Compound; Case; Method; Remark; A_iso(14N) of the atom with the highest spin population, q = +2 [MHz]
Ga vacancy near the pseudomorphic Al0.5Ga0.5N/GaN(0001) interface; 4.1 Å deep on the Al0.5Ga0.5N side of interface 1 with Ga-polar (0001) GaN, 4 N neighbours; hybrid DFT (HSE06); "one site in one model; the defect moves or rebonds away from this site; this method missed its lab check"; 54.1
Ga-site vacancy close to the HfO2/GaN(0001) interface; GaN (0001) Ga-face against HfO2, interface 1, 6.1 Å into GaN, site bonded to 4 N; hybrid DFT (HSE06); "one site in one model; the defect moves or rebonds away from this site; this method missed its lab check"; 55.2